Computed values

According to rev-vdW-DF2, MoO2Br2 adsorbed on Mo(110) precovered with 10.7 O per nm² (1.12 nm² cell) (remark: this method missed its lab check on clean surfaces; the layer rearranges into a higher form than its reference, and a lower one may exist; it may split as it lands; the layer has a lower arrangement that the search missed) has an adsorption energy (negative if bound) of -2.95 eV and a change in adsorption energy from the clean surface (positive if weaker) of 2.49 eV.